DFT results

| formula | symmetry | case | method | share of the heat-carrying phonons' scattering that is by four-phonon collisions at 300 K by the Boltzmann equation in HSE06 [%] | free path beyond which half of the heat is carried at 300 K by the Boltzmann equation in HSE06 [nm] |
|---|---|---|---|---|---|
| SrThV2O8 | P21/c | temperature: 300 | HSE06 | 4.0 | 26.7 |
| PtVO4 | Cmmm, no. 65 | temperature: 300 | HSE06 | 4.4 | 95.1 |